We ran GW (G₀W₀@r²SCAN) on Cu2ZnIn2S5 (Cm) and found that its computed band gap is 1.09 eV. We ran r²SCAN on amorphous Sb38Se62 and found that its static dielectric constant is 22.031. We ran r²SCAN on Os2Ca2Ge2C (C2/m) and found that its quadrupole coupling size (Os) is 118 MHz and its highest NQR line (Os) is 59.4 MHz. We ran r²SCAN on the Ta-Fe-Ru compound Ta4FeRu3 (I4/mmm) and found that its elastic constant (C66) is 70.9 GPa. When monoclinic gallium(III) sulfide is calculated with r²SCAN, the rms displacement at 298 K (Ga, a) is 0.099 Å, the rms displacement at 298 K (Ga, b) is 0.099 Å, the rms displacement at 298 K (Ga, c) is 0.094 Å, the rms displacement at 298 K (S, a) is 0.101 Å, the rms displacement at 298 K (S, b) is 0.101 Å and the rms displacement at 298 K (S, c) is 0.104 Å. When Tl2MgPaSe4 (thallium magnesium protactinium selenide) (P2/m) is calculated with r²SCAN+rVV10, the mean Bader basin volume (Tl) is 30.5 Å³, the mean Bader basin volume (Mg) is 6.5 Å³, the mean Bader basin volume (Pa) is 21.3 Å³ and the mean Bader basin volume (Se) is 33.8 Å³. We ran r²SCAN with spin–orbit coupling on BiFe2GaO6 (bismuth iron gallium oxide) (C2/c) and found that its orbital moments (spins along [302], Fe) is 0.017 μB and its orbital moments (spins along b, Fe) is 0.016 μB. We ran r²SCAN+rVV10 shifted to the HSE06 gap on CsPtS2 (cesium platinum sulfide) (Cmcm) and found that its direct absorption at 589 nm is 16 per μm. We ran HSE on the complex formed by N replacing O and Sr replacing Zr in monoclinic zirconia (P21/c) and found that its transition level above valence band (+3/+2) is 1.27 eV, its transition level below conduction band (+3/+2) is 4.02 eV, its transition level above valence band (-1/-3) is 2.61 eV and its transition level below conduction band (-1/-3) is 2.68 eV. We ran r²SCAN+rVV10 with HSE06 band edges on the Si(110)/Bi2In4S9(100) heterojunction (remark: this method missed its lab check) and found that its conduction offset (film less substrate) is 0.94 eV. We ran r²SCAN+U on Sr5Co3F19 (strontium cobalt fluoride) (Cc) and found that its energy of formation is -3.33 eV per atom. When AlInAs2(001) [zincblende (100)] covered by ThO2(110) is calculated with r²SCAN+rVV10, the work of separation is 1.61 J/m², the shortest distance across is 1.82 Å and the interface dipole is -3.07 eV. We ran r²SCAN on AuAg2SbS4 (Pmn21) and found that its field gradient Vzz (Au) is -40.7 ×10²¹ V/m², its field gradient's asymmetry (Au) is 0.26, its quadrupole coupling size (Au) is 539 MHz and its highest NQR line (Au) is 272 MHz. When Ta on Ti's site in anatase TiO2 (I41/amd) (in the growth that favours it most) is calculated with r²SCAN with HSE06 band edges (remark: further charges may be stable), the formation energy with Fermi level at valence band top (charge 0) is 0.15 eV. When LaLu0.5Y0.5O3/Ba0.5Pb0.5HfO3 on LaLu0.5Y0.5O3(001) is calculated with a dielectric-dependent hybrid with spin–orbit coupling (remark: the hole barrier from the first layer into the second missed its lab check), the hole barrier from the first layer into the second is -0.214 eV. We ran r²SCAN with spin–orbit coupling on Na2FeO3 (sodium iron oxide) (P-1) and found that its orbital moments (spins along [1 −0.79 −0.60], Fe) is 0.002 μB and its orbital moments (spins along [0.16 −0.93 1], Fe) is 0.017 μB.